Computed values

Within r²SCAN with half a core hole, an O atom (neighbours Zn at 1.88 Å (which has 4 O), Zn at 1.92 Å (4 O), Zn at 1.98 Å (4 O), Zn at 2.14 Å (5 O); 3.51 Å from the defect) at an O vacancy (charge 0; the missing O was bonded to 1 In, 1 Ga and 2 Zn; nearest metals Zn at 1.7 Å, Zn at 1.7 Å, Ga at 1.7 Å, In at 2.4 Å and In at 3.4 Å) in a-InGaZnO4 (cooling rate 270 K/ps) (remark: such values missed their lab check; a learned potential made the glass; includes a lasting rearrangement of the glass) is found to have a ΔE_onset (O K-edge XAS, relative to the same atom without the defect) of -0.30 eV and an E_centroid(with defect) − E_centroid(without defect) for the same atom's O K-edge absorption of 0.12 eV.